Computed values

| Crystal | Space group | Case | Functional | Remark | Result |
|---|---|---|---|---|---|
| niobium mononitride (NbN) | P-6m2 | Ru impurity, rich limits set by the pure elements or spontaneous vacancies, ignoring other compounds | DFT (r2SCAN) | not checked against measurements | equilibrium activation energy of diffusion as an interstitial, from its most stable site (Nb-rich) 8.39 eV; equilibrium activation energy of diffusion as an interstitial, from its most stable site (N-rich) 11.05 eV |
| NbC | Fm-3m | dissolved W, rich limits set by the pure elements or spontaneous vacancies, ignoring other compounds | optB86b-vdW on r2SCAN geometries | not checked against measurements; this route is in doubt | equilibrium activation energy of diffusion as an interstitial, from its most stable site (Nb-rich) 10.12 eV; equilibrium activation energy of diffusion as an interstitial, from its most stable site (C-rich) 10.24 eV |